Computed values

crystal	method	remark	Schottky barrier to the conduction band [eV]	Schottky barrier to the valence band [eV]
P6_3/mmc Ru(0001) contact to I4_1/a BaMoO4(101)	r²SCAN+rVV10 with HSE06 band edges	this method failed a lab check: a barrier's change between two metals on one substrate	0.947	4.58
TiGe2 contact to CdSe(000-1)	r²SCAN with HSE06 band edges	this method failed a lab check: a barrier's change between two contacts on one III–V crystal; this method failed a lab check: a barrier's change between two nitrides or other such compounds on Si or Ge	0.312	1.10
Fm-3m Al(100) contact to I4/mmm SnF4(001)	r²SCAN+rVV10 with HSE06 band edges	this method failed a lab check: a barrier's change between two metals on one substrate	-0.0339	5.58
Fm-3m Co2MnSi(211) contact to P-3m1 MgBr2(0001), coincidence cell 2	r²SCAN+rVV10 with HSE06 band edges	this method failed a lab check: a barrier's change between two metals on one substrate	1.02	4.44